Relaxed structures from a DFT study of Pd on Fe's site in Fe (Im-3m)

They can include metastable forms and reference structures, such as a clean host or a free molecule. Learned potentials proposed many of the starting structures, and made any amorphous part.

A periodic cell (Fe127Pd, net moment 286 μB), relaxed in RPBE:
128
Lattice="0 11.4422 0 11.4422 0 0 0 0 -11.4422" pbc="T T T"
Fe 1.474 1.474 -10.057
Fe 9.969 1.474 -10.057
Fe 1.474 9.969 -10.057
Fe 9.969 9.969 -10.057
Fe 4.297 1.435 -10.018
Fe 7.146 1.435 -10.018
Fe 1.435 4.297 -10.018
Fe 4.298 4.298 -10.019
Fe 7.146 4.298 -10.019
Fe 10.008 4.297 -10.018
Fe 1.435 7.146 -10.018
Fe 4.298 7.145 -10.019
Fe 7.146 7.145 -10.019
Fe 10.008 7.146 -10.018
Fe 4.297 10.008 -10.018
Fe 7.146 10.008 -10.018
Pd 0.001 0 -8.584
Fe 2.878 0 -8.583
Fe 5.722 0 -8.584
Fe 8.565 0 -8.584
Fe 0 2.878 -8.584
Fe 2.874 2.874 -8.584
Fe 5.722 2.868 -8.584
Fe 8.569 2.874 -8.584
Fe 0.001 5.721 -8.584
Fe 2.868 5.721 -8.584
Fe 5.722 5.721 -8.584
Fe 8.576 5.721 -8.584
Fe 0.001 8.565 -8.584
Fe 2.874 8.569 -8.584
Fe 5.722 8.575 -8.584
Fe 8.569 8.569 -8.584
Fe 4.297 1.435 -7.149
Fe 7.146 1.435 -7.149
Fe 1.474 1.474 -7.11
Fe 9.969 1.474 -7.11
Fe 1.435 4.297 -7.149
Fe 4.298 4.298 -7.148
Fe 7.146 4.298 -7.148
Fe 10.008 4.297 -7.149
Fe 1.435 7.146 -7.149
Fe 4.298 7.145 -7.148
Fe 7.146 7.145 -7.148
Fe 10.008 7.146 -7.149
Fe 1.474 9.969 -7.11
Fe 4.297 10.008 -7.149
Fe 7.146 10.008 -7.149
Fe 9.969 9.969 -7.11
Fe 0.001 0 -5.706
Fe 2.874 0 -5.71
Fe 5.722 0 -5.716
Fe 8.569 0 -5.71
Fe 0.001 2.874 -5.71
Fe 2.88 2.879 -5.704
Fe 5.722 2.869 -5.715
Fe 8.564 2.879 -5.704
Fe 0.001 5.721 -5.716
Fe 2.869 5.721 -5.715
Fe 5.722 5.721 -5.719
Fe 8.574 5.721 -5.715
Fe 0.001 8.569 -5.71
Fe 2.88 8.563 -5.704
Fe 5.722 8.574 -5.715
Fe 8.564 8.563 -5.704
Fe 1.435 1.435 -4.287
Fe 4.298 1.436 -4.286
Fe 7.145 1.436 -4.286
Fe 10.008 1.435 -4.287
Fe 1.436 4.298 -4.286
Fe 4.298 4.298 -4.286
Fe 7.146 4.298 -4.286
Fe 10.008 4.298 -4.286
Fe 1.436 7.145 -4.286
Fe 4.298 7.145 -4.286
Fe 7.145 7.145 -4.286
Fe 10.008 7.145 -4.286
Fe 1.435 10.008 -4.287
Fe 4.298 10.007 -4.286
Fe 7.145 10.007 -4.286
Fe 10.008 10.008 -4.287
Fe 0.001 0 -2.862
Fe 2.868 0 -2.862
Fe 5.722 0 -2.862
Fe 8.576 0 -2.862
Fe 0.001 2.868 -2.862
Fe 2.869 2.869 -2.862
Fe 5.722 2.865 -2.862
Fe 8.574 2.869 -2.862
Fe 0.001 5.721 -2.862
Fe 2.865 5.721 -2.862
Fe 5.722 5.721 -2.862
Fe 8.579 5.721 -2.862
Fe 0.001 8.575 -2.862
Fe 2.869 8.574 -2.862
Fe 5.722 8.578 -2.862
Fe 8.574 8.574 -2.862
Fe 1.435 1.435 -1.438
Fe 4.298 1.436 -1.439
Fe 7.145 1.436 -1.439
Fe 10.008 1.435 -1.438
Fe 1.436 4.298 -1.439
Fe 4.298 4.298 -1.439
Fe 7.146 4.298 -1.439
Fe 10.008 4.298 -1.439
Fe 1.436 7.145 -1.439
Fe 4.298 7.145 -1.439
Fe 7.146 7.145 -1.439
Fe 10.008 7.145 -1.439
Fe 1.435 10.008 -1.438
Fe 4.298 10.007 -1.439
Fe 7.145 10.007 -1.439
Fe 10.008 10.008 -1.438
Fe 0.001 0 -0.019
Fe 2.874 0 -0.015
Fe 5.722 0 -0.008
Fe 8.569 0 -0.015
Fe 0.001 2.874 -0.015
Fe 2.88 2.879 -0.02
Fe 5.722 2.869 -0.01
Fe 8.564 2.879 -0.02
Fe 0.001 5.721 -0.008
Fe 2.869 5.721 -0.01
Fe 5.722 5.721 -0.006
Fe 8.574 5.721 -0.01
Fe 0.001 8.569 -0.015
Fe 2.88 8.563 -0.02
Fe 5.722 8.574 -0.01
Fe 8.564 8.563 -0.02

A periodic cell (Fe127Pd, net moment 286.1 μB), relaxed in RPBE:
128
Lattice="0 11.4422 0 11.4422 0 0 0 0 -11.4422" pbc="T T T"
Fe 1.473 1.473 -10.055
Fe 9.969 1.473 -10.055
Fe 1.473 9.969 -10.055
Fe 9.969 9.969 -10.055
Fe 4.296 1.434 -10.016
Fe 7.146 1.434 -10.016
Fe 1.434 4.296 -10.016
Fe 4.297 4.297 -10.016
Fe 7.145 4.297 -10.016
Fe 10.008 4.296 -10.016
Fe 1.434 7.146 -10.016
Fe 4.297 7.145 -10.016
Fe 7.145 7.145 -10.016
Fe 10.008 7.146 -10.016
Fe 4.296 10.008 -10.016
Fe 7.146 10.008 -10.016
Pd 0 0 -8.582
Fe 2.877 0 -8.582
Fe 5.721 0 -8.582
Fe 8.565 0 -8.582
Fe 0 2.877 -8.582
Fe 2.873 2.873 -8.582
Fe 5.721 2.866 -8.582
Fe 8.569 2.873 -8.582
Fe 0 5.721 -8.582
Fe 2.866 5.721 -8.582
Fe 5.721 5.721 -8.582
Fe 8.576 5.721 -8.582
Fe 0 8.565 -8.582
Fe 2.873 8.569 -8.582
Fe 5.721 8.576 -8.582
Fe 8.569 8.569 -8.582
Fe 4.296 1.434 -7.147
Fe 7.146 1.434 -7.147
Fe 1.473 1.473 -7.109
Fe 9.969 1.473 -7.109
Fe 1.434 4.296 -7.147
Fe 4.297 4.297 -7.147
Fe 7.145 4.297 -7.147
Fe 10.008 4.296 -7.147
Fe 1.434 7.146 -7.147
Fe 4.297 7.145 -7.147
Fe 7.145 7.145 -7.147
Fe 10.008 7.146 -7.147
Fe 1.473 9.969 -7.109
Fe 4.296 10.008 -7.147
Fe 7.146 10.008 -7.147
Fe 9.969 9.969 -7.109
Fe 0 0 -5.704
Fe 2.873 0 -5.708
Fe 5.721 0 -5.715
Fe 8.569 0 -5.708
Fe 0 2.873 -5.708
Fe 2.879 2.879 -5.703
Fe 5.721 2.868 -5.713
Fe 8.563 2.879 -5.703
Fe 0 5.721 -5.715
Fe 2.868 5.721 -5.713
Fe 5.721 5.721 -5.718
Fe 8.574 5.721 -5.713
Fe 0 8.569 -5.708
Fe 2.879 8.563 -5.703
Fe 5.721 8.574 -5.713
Fe 8.563 8.563 -5.703
Fe 1.434 1.434 -4.286
Fe 4.297 1.435 -4.284
Fe 7.145 1.435 -4.284
Fe 10.008 1.434 -4.286
Fe 1.435 4.297 -4.284
Fe 4.297 4.297 -4.284
Fe 7.145 4.297 -4.284
Fe 10.008 4.297 -4.284
Fe 1.435 7.145 -4.284
Fe 4.297 7.145 -4.284
Fe 7.145 7.145 -4.284
Fe 10.008 7.145 -4.284
Fe 1.434 10.008 -4.286
Fe 4.297 10.008 -4.284
Fe 7.145 10.008 -4.284
Fe 10.008 10.008 -4.286
Fe 0 0 -2.861
Fe 2.866 0 -2.861
Fe 5.721 0 -2.861
Fe 8.576 0 -2.861
Fe 0 2.866 -2.861
Fe 2.868 2.868 -2.861
Fe 5.721 2.864 -2.861
Fe 8.574 2.868 -2.861
Fe 0 5.721 -2.861
Fe 2.864 5.721 -2.861
Fe 5.721 5.721 -2.861
Fe 8.578 5.721 -2.861
Fe 0 8.576 -2.861
Fe 2.868 8.574 -2.861
Fe 5.721 8.578 -2.861
Fe 8.574 8.574 -2.861
Fe 1.434 1.434 -1.435
Fe 4.297 1.435 -1.437
Fe 7.145 1.435 -1.437
Fe 10.008 1.434 -1.435
Fe 1.435 4.297 -1.437
Fe 4.297 4.297 -1.437
Fe 7.145 4.297 -1.437
Fe 10.008 4.297 -1.437
Fe 1.435 7.145 -1.437
Fe 4.297 7.145 -1.437
Fe 7.145 7.145 -1.437
Fe 10.008 7.145 -1.437
Fe 1.434 10.008 -1.435
Fe 4.297 10.008 -1.437
Fe 7.145 10.008 -1.437
Fe 10.008 10.008 -1.435
Fe 0 0 -0.017
Fe 2.873 0 -0.013
Fe 5.721 0 -0.006
Fe 8.569 0 -0.013
Fe 0 2.873 -0.013
Fe 2.879 2.879 -0.019
Fe 5.721 2.868 -0.008
Fe 8.563 2.879 -0.019
Fe 0 5.721 -0.006
Fe 2.868 5.721 -0.008
Fe 5.721 5.721 -0.003
Fe 8.574 5.721 -0.008
Fe 0 8.569 -0.013
Fe 2.879 8.563 -0.019
Fe 5.721 8.574 -0.008
Fe 8.563 8.563 -0.019

A periodic cell (Fe127Pd, net moment 267.9 μB), relaxed in PBEsol:
128
Lattice="0 11.1466 0 11.1466 0 0 0 0 -11.1466" pbc="T T T"
Fe 1.438 1.438 -9.798
Fe 4.185 1.396 -9.756
Fe 6.961 1.396 -9.756
Fe 9.709 1.438 -9.798
Fe 1.396 4.185 -9.756
Fe 4.185 4.185 -9.756
Fe 6.962 4.185 -9.756
Fe 9.75 4.185 -9.756
Fe 1.396 6.961 -9.756
Fe 4.185 6.962 -9.756
Fe 6.962 6.962 -9.756
Fe 9.75 6.961 -9.756
Fe 1.438 9.709 -9.798
Fe 9.709 9.709 -9.798
Fe 4.185 9.75 -9.756
Fe 6.961 9.75 -9.756
Pd 0 0 -8.36
Fe 2.794 0 -8.36
Fe 5.573 0 -8.36
Fe 8.353 0 -8.36
Fe 0 2.794 -8.36
Fe 2.797 2.797 -8.36
Fe 5.573 2.79 -8.36
Fe 8.349 2.797 -8.36
Fe 0 5.573 -8.36
Fe 2.79 5.573 -8.36
Fe 5.573 5.573 -8.36
Fe 8.357 5.573 -8.36
Fe 2.797 8.349 -8.36
Fe 8.349 8.349 -8.36
Fe 0 8.353 -8.36
Fe 5.573 8.357 -8.36
Fe 4.185 1.396 -6.964
Fe 6.961 1.396 -6.964
Fe 1.396 4.185 -6.964
Fe 4.185 4.185 -6.964
Fe 6.962 4.185 -6.964
Fe 9.75 4.185 -6.964
Fe 1.396 6.961 -6.964
Fe 4.185 6.962 -6.964
Fe 6.962 6.962 -6.964
Fe 9.75 6.961 -6.964
Fe 4.185 9.75 -6.964
Fe 6.961 9.75 -6.964
Fe 1.438 1.438 -6.922
Fe 9.709 1.438 -6.922
Fe 1.438 9.709 -6.922
Fe 9.709 9.709 -6.922
Fe 0 0 -5.566
Fe 2.797 0 -5.563
Fe 5.573 0 -5.57
Fe 8.349 0 -5.563
Fe 0 2.797 -5.563
Fe 2.802 2.802 -5.558
Fe 5.573 2.791 -5.569
Fe 8.345 2.802 -5.558
Fe 0 5.573 -5.57
Fe 2.791 5.573 -5.569
Fe 5.573 5.573 -5.572
Fe 8.356 5.573 -5.569
Fe 0 8.349 -5.563
Fe 2.802 8.345 -5.558
Fe 8.345 8.345 -5.558
Fe 5.573 8.356 -5.569
Fe 1.396 1.396 -4.175
Fe 4.185 1.396 -4.175
Fe 6.962 1.396 -4.175
Fe 9.75 1.396 -4.175
Fe 1.396 4.185 -4.175
Fe 4.184 4.184 -4.176
Fe 6.963 4.184 -4.176
Fe 9.751 4.185 -4.175
Fe 1.396 6.962 -4.175
Fe 4.184 6.963 -4.176
Fe 6.963 6.963 -4.176
Fe 9.751 6.962 -4.175
Fe 1.396 9.75 -4.175
Fe 4.185 9.751 -4.175
Fe 6.962 9.751 -4.175
Fe 9.75 9.75 -4.175
Fe 0 0 -2.787
Fe 2.79 0 -2.787
Fe 5.573 0 -2.787
Fe 8.357 0 -2.787
Fe 0 2.79 -2.787
Fe 2.791 2.791 -2.787
Fe 5.573 2.788 -2.787
Fe 8.356 2.791 -2.787
Fe 0 5.573 -2.787
Fe 2.788 5.573 -2.787
Fe 5.573 5.573 -2.787
Fe 8.358 5.573 -2.787
Fe 0 8.357 -2.787
Fe 2.791 8.356 -2.787
Fe 5.573 8.358 -2.787
Fe 8.356 8.356 -2.787
Fe 1.396 1.396 -1.399
Fe 4.185 1.396 -1.398
Fe 6.962 1.396 -1.398
Fe 9.75 1.396 -1.399
Fe 1.396 4.185 -1.398
Fe 4.184 4.184 -1.397
Fe 6.963 4.184 -1.397
Fe 9.751 4.185 -1.398
Fe 1.396 6.962 -1.398
Fe 4.184 6.963 -1.397
Fe 6.963 6.963 -1.397
Fe 9.751 6.962 -1.398
Fe 1.396 9.75 -1.399
Fe 4.185 9.751 -1.398
Fe 6.962 9.751 -1.398
Fe 9.75 9.75 -1.399
Fe 0 0 -0.007
Fe 2.797 0 -0.011
Fe 5.573 0 -0.003
Fe 8.349 0 -0.011
Fe 0 2.797 -0.011
Fe 2.802 2.802 -0.015
Fe 5.573 2.791 -0.004
Fe 8.345 2.802 -0.015
Fe 0 5.573 -0.003
Fe 2.791 5.573 -0.004
Fe 5.573 5.573 -0.002
Fe 8.356 5.573 -0.004
Fe 0 8.349 -0.011
Fe 2.802 8.345 -0.015
Fe 8.345 8.345 -0.015
Fe 5.573 8.356 -0.004
